Tl2MnVCl6 [No. 225] by DFT-PBE => density 4.80 g/cm³, energy above competing phases 37 meV/atom, cohesive energy 3.28 eV/atom
gamma-Ca3(PO4)2 by DFT (r2SCAN) => calculated band gap 6.3 eV
Ag2MnTe2 [Ibam] by DFT-PBE => energy of formation -0.1 eV/atom
HfOs2B [No. 62] by DFT (r2SCAN) => net moment 0.0 μB/atom
CuMnCrO4 [No. 91] by r2SCAN+U => largest atomic moment 3.13 μB, magnetisation 0.97 T, lead of parallel spins over the best other order 23 meV per magnetic atom
cubic perovskite RbVF3 by hybrid DFT (HSE06) => calculated least direct gap 4.30 eV, density 4.34 g/cm³
BePdF6 [No. 148] by DFT (r2SCAN) => energy of formation -2.1 eV/atom
Sr2SiO3(CO3) [No. 4] by DFT (r2SCAN) => volume 14 Å³/atom
MnAu2 [I4/mmm] by DFT (r2SCAN) => density 14.84 g/cm³, energy above competing phases -12 meV/atom, cohesive energy 3.66 eV/atom, states at Fermi level 0.32 per eV per atom; vs observed: density = 15.33 g/cm³ (body-centred tetragonal, powder, Debye-Scherrer X-ray diffraction)
Cs2CaBr4 [No. 123] by DD-r2SCANH with spin-orbit coupling => calculated band gap 7.0 eV
Na8Cd3S7 [Imm2] by DFT (r2SCAN) => volume 25 Å³/atom
MnRhO3 [No. 146] by r2SCAN+U => lead of parallel spins over the best other order 22 meV per magnetic atom